Computed values

1. BaCaTi$_2$O$_6$ (space group Pmm2), -1.2% biaxial strain parallel to (100): rigid-ion Morse (force field) (remark: doubtful) volume per atom 12.0 Å³/atom
2. InGaTe$_3$ (space group R3m): BEEF-vdW density of states N(E) averaged over approximately E$_F$ ± 0.2 eV 0.377 states/eV per atom
3. PbGeBr$_4$ (space group P2/m): r2SCAN+rVV10 density 5.178 g/cm³, mean distance to the closest neighbouring atom 2.866 Å, unit-cell edge length a 6.326 Å, b-axis lattice constant 4.155 Å, lattice constant c 7.315 Å, lattice parameter β (conventional cell) 90.71 degrees
4. CoGaGe (space group P4/nmm), -1.2% biaxial strain parallel to (001): PBEsol+DMFT highest long-lived on-site d-electron moment in the paramagnetic (PM) phase 0.262 μ_B, largest instantaneous d-shell magnetic moment 1.369 μ_B, mass enhancement m*/m 1.447
5. W$_3$S$_5$Se (space group P3m1): r2SCAN+D3(BJ) calculated VBM–CBM gap 0.91 eV
6. Zr3TaNb8 (space group R3m): r2SCAN+D3(BJ) volume per atom 19.4 Å³/atom
7. SrPbHf$_2$O$_6$ (space group Imm2): MACE-MPA-0 (machine-learned potential) volume per atom 14.1 Å³/atom
8. LiCa$_2$AgCl$_6$ (space group R3), under an applied pressure of 1 GPa: HSE06 volume per atom 24.2 Å³/atom
9. C$_6$H$_{21}$BN$_3$P (space group Cc): LDA calculated min. direct gap 4.450 eV
10. C$_{14}$H$_{24}$Ge$_2$ (space group C2/m): mTASK (remark: doubtful) m$_h$* (harmonic average over directions) 3.678 m_0
11. 2H-WS$_2$ (space group P6$_3$/mmc), shear strain of +2.4% between the [1$\bar{1}$00] and [0001] directions: r2SCAN+D3(BJ) calculated VBM–CBM gap 1.12 eV [lab value: unstrained WS2 (P63/mmc): band gap 1.35 eV (indirect, bulk)]
12. Ga$_4$TiO$_8$ (space group C2/m), shear strain of +1.5% between the [001] and [010] directions: r2SCAN mean distance to the closest neighbouring atom 1.876 Å, shortest O–neighbor distance in the first coordination shell 1.829 Å, longest O–neighbour distance in the first coordination sphere 2.081 Å